Calculated properties

reduced-density amorphous InGaZnO4 (ρ = 5.53 g cm⁻³), O atom (of a hydroxyl; neighbours Ga at 1.95 Å (which has 4 O), Ga at 2.17 Å (5 O), Zn at 2.20 Å (5 O); H at 0.976 Å; 0.98 Å from the defect) at interstitial H (charge +1; as a hydroxyl; nearest metals Ga at 2.4 Å, Ga at 2.6 Å, Zn at 2.6 Å, Zn at 2.9 Å and Ga at 3.0 Å) by r2SCAN ΔSCF (remark: a learned potential made the glass; without the cell's charged background, about 0.2 eV higher per unit of positive charge) → XPS chemical shift ΔE_b of the O 1s level relative to its mean in the defect-free film 2.11 eV